rev-vdW-DF2 gives the band of the O-H stretch of hydrogen-bonded OH bonded to Si (the lower in wavenumber of 2 such; one mode per cell) on amorphous SiO2 with 4.1 OH per nm² (1.5 nm² cell) (remark: such values missed their lab check in r2SCAN+rVV10; one small patch, and a learned potential made the glass) an ω_harm of 3288 cm⁻¹.